Computed values

Ga₂SiS (I4̄2d, #122); r²SCAN; average phonon frequency of the Ga atoms: 159 1/cm; average phonon frequency of the Si atoms: 334 1/cm; average phonon frequency of the S atoms: 245 1/cm
Cu₂GeS₃ (Imm2, #44); r²SCAN; average phonon frequency of the Cu atoms: 120 1/cm; average phonon frequency of the Ge atoms: 188 1/cm; average phonon frequency of the S atoms: 269 1/cm
C₉H₉Br₂CuN₂ (C2/m, #12); r2SCAN+rVV10; average phonon frequency of the N atoms: 768 1/cm; average phonon frequency of the H atoms: 1663 1/cm; average phonon frequency of the Cu atoms: 98 1/cm; average phonon frequency of the C atoms: 852 1/cm; average phonon frequency of the Br atoms: 94 1/cm
Bi₄In₂S₉ (P3̄c1, #165); r2SCAN+rVV10; average phonon frequency of the Bi atoms: 75 1/cm; average phonon frequency of the In atoms: 109 1/cm; average phonon frequency of the S atoms: 201 1/cm
BaGaAlTe₄ (P4/nbm, #125); r2SCAN+rVV10; average phonon frequency of the Ba atoms: 75 1/cm; average phonon frequency of the Ga atoms: 160 1/cm; average phonon frequency of the Al atoms: 278 1/cm; average phonon frequency of the Te atoms: 98 1/cm
C₃F₄ (Pbcn, #60); r2SCAN+rVV10; average phonon frequency of the C atoms: 891 1/cm; average phonon frequency of the F atoms: 346 1/cm
LaNiP (P6₃/mmc, #194); r²SCAN; average phonon frequency of the La atoms: 106 1/cm; average phonon frequency of the Ni atoms: 152 1/cm; average phonon frequency of the P atoms: 256 1/cm
AgInS₂ (Pna2₁, #33); r²SCAN; average phonon frequency of the Ag atoms: 67 1/cm; average phonon frequency of the In atoms: 123 1/cm; average phonon frequency of the S atoms: 247 1/cm
SmTl (Pm-3m); r²SCAN; average phonon frequency of the Sm atoms: 85 1/cm; average phonon frequency of the Tl atoms: 62 1/cm
Cu₂CdSnSe₂S₂ (C2, #5); r²SCAN; average phonon frequency of the Cu atoms: 110 1/cm; average phonon frequency of the Cd atoms: 97 1/cm; average phonon frequency of the Sn atoms: 139 1/cm; average phonon frequency of the Se atoms: 151 1/cm; average phonon frequency of the S atoms: 257 1/cm
Ta₄Rh₅Sb₅ (I4̄, #82); r²SCAN; average phonon frequency of the Ta atoms: 141 1/cm; average phonon frequency of the Rh atoms: 189 1/cm; average phonon frequency of the Sb atoms: 153 1/cm
GeP (R3m); r2SCAN+rVV10; average phonon frequency of the Ge atoms: 192 1/cm; average phonon frequency of the P atoms: 292 1/cm
Na2Co(HPO3)2 (P212121); r2SCAN+U; average phonon frequency of the Na atoms: 174 1/cm; average phonon frequency of the Co atoms: 201 1/cm; average phonon frequency of the H atoms: 1451 1/cm; average phonon frequency of the P atoms: 588 1/cm; average phonon frequency of the O atoms: 476 1/cm
Cu₂GaBSe₄ (I4̄, #82); r²SCAN; average phonon frequency of the Cu atoms: 124 1/cm; average phonon frequency of the Ga atoms: 177 1/cm; average phonon frequency of the B atoms: 516 1/cm; average phonon frequency of the Se atoms: 176 1/cm
AuAlTe2 (Ibam); r2SCAN+rVV10; average phonon frequency of the Au atoms: 62 1/cm; average phonon frequency of the Al atoms: 276 1/cm; average phonon frequency of the Te atoms: 113 1/cm
B₃N₃H₃Br₃ (Pnma, #62); r2SCAN+rVV10; average phonon frequency of the B atoms: 806 1/cm; average phonon frequency of the N atoms: 698 1/cm; average phonon frequency of the H atoms: 1736 1/cm; average phonon frequency of the Br atoms: 110 1/cm